{"compound": "RbAgSe", "space_group": "P-6m2", "method": "r²SCAN+rVV10", "mean Bader basin volume (Rb) [Å³]": 27.3, "mean Bader basin volume (Ag) [Å³]": 25.9, "mean Bader basin volume (Se) [Å³]": 33.9}
{"compound": "RhPd6Ag", "space_group": "C2/m", "method": "DFT (r2SCAN)", "plasma frequency [eV]": 4.56, "rms Fermi velocity [×10⁵ m/s]": 3.52, "resistivity times mean free path [×10⁻¹⁶ Ω m²]": 11.4, "lowest plasma frequency [eV]": 4.45, "highest plasma frequency [eV]": 4.71, "resistivity times mean free path along best axis [×10⁻¹⁶ Ω m²]": 10.8}